DFT results

When Ca2HfNb3Ir4 in No. 21 is calculated with LAK, the density of states N(E) averaged over approximately E_F ± 0.2 eV is 0.350 states/eV per atom.